{"compound": "TiAu2", "space_group": "I4/mmm", "system": "(101) surface, 12.7 Å film", "method": "vdW-DF2", "remark": "doubtful: it includes the strain energy of another functional's geometry", "E_surf [J/m2]": 1.43}
{"compound": "ScFe6Ga6", "space_group": "C2/m", "system": "Al substituting for Ga (site 2 of 3), 1 in 12", "method": "PET-OMat-S (machine-learned potential)", "ΔE_sub [eV]": -0.26}
{"compound": "WCo2Ni", "space_group": "P4/mmm", "system": "Ag replacing Ni, 1 in 8", "method": "r²SCAN", "remark": "doubtful: the average over energy may be far from the value at the Fermi level itself, and can even change the other way", "mean density of states in a window of roughly ±0.4 eV centred on EF [states/eV per atom]": 0.877}
{"compound": "MgCdZnS3(010) slab", "space_group": "Imm2", "system": "7.9 Å film", "method": "GGA-PBEsol", "ionization potential [eV]": 6.12}
{"compound": "Ag2Cu3", "space_group": "P4/nmm", "method": "EAM (force field)", "remark": "doubtful: it relaxed to a cell whose proportions differ from the given one's by over 8%", "frequency of the lowest Γ-point optical mode (negative values denote imaginary frequencies) [1/cm]": 45.76}
{"compound": "ordered Ba1.5Sr0.5PdAg3Ga4", "space_group": "Fmm2", "method": "HSE06", "theoretical E_gap [eV]": 0.00}
{"compound": "NbMo7", "space_group": "R-3m", "system": "neutral vacant Mo site (site 3 of 3), 32-atom cell", "method": "HSE06", "mean density of states in a window of roughly ±0.4 eV centred on EF [states/eV per atom]": 0.475}
{"compound": "SrAuBi(110) slab", "space_group": "F-43m", "system": "12.5 Å film", "method": "LDA", "remark": "doubtful: it includes the strain energy of another functional's geometry", "E_surf [J/m2]": 0.87}